We ran HSE06 on orthorhombic KSbTe2 in Fdd2, orthorhombic and found that its theoretical lowest direct bandgap is 1.65 eV.
When K2WP2 in Ibam is calculated with r²SCAN+rVV10, the theoretical lowest direct bandgap is 0.26 eV.
We ran HSE06+D3 on orthorhombic ScHBrCl in Cmc2_1, orthorhombic and found that its theoretical lowest direct bandgap is 3.92 eV, its ρ is 3.83 g/cc and its signed distance to the hull of all other phases (positive above) is 2 meV/atom.
When monoclinic Hg2MoTe2O8 in C2/c, monoclinic is calculated with HSE06, the theoretical lowest direct bandgap is 4.41 eV and the ρ is 4.52 g/cc.